## strontium hydride in No. 225
HSE results
theoretical least direct gap: 4.05 eV

## LiCuTa2O6 in R3
r²SCAN results
formation energy: -2.6 eV/atom

## B1 Re1 V1 in No. 63
r²SCAN results
net magnetic moment: 0.0 μB/atom

## F1 Na1 O4 S1 Zn1 in No. 15
HSE results
volume: 12 Å³/atom

## Be1 Os1 V2 in No. 40
r²SCAN results
volume: 12 Å³/atom

## Cr2 Fe1 O6 Ti1 in No. 146
r²SCAN results
volume: 10 Å³/atom

## Hf1 Ni6 Zr1 in No. 194
GGA-PBEsol results
volume: 13 Å³/atom

## Co1 O3 Pt1 in No. 70
r²SCAN+U results
theoretical least direct gap: 1.72 eV

## Al1 Fe4 Ti3 in No. 139
r²SCAN results
formation energy: -0.2 eV/atom

## B3 Re4 in No. 62
r²SCAN results
density: 16.91 g/cm³
cohesive energy: 6.97 eV/atom
states at Fermi level: 0.549 per eV per atom

## Ag2ZnFeO4 in P2/m
r²SCAN results
volume: 12 Å³/atom

## Ag1 F1 O2 Ti1 in No. 62
r²SCAN results
density: 5.96 g/cm³
cohesive energy: 5.20 eV/atom

## RbMnF5 in C2/c
r²SCAN+U results
formation energy: -2.8 eV/atom

## C3 Nb4 Tl2 in No. 164
r²SCAN results
net magnetic moment: 0.0 μB/atom

## half-Heusler FeTiTe
r²SCAN+rVV10 results
bulk modulus: 162 GPa

## antiperovskite La3InC
r²SCAN results
formation energy: -0.5 eV/atom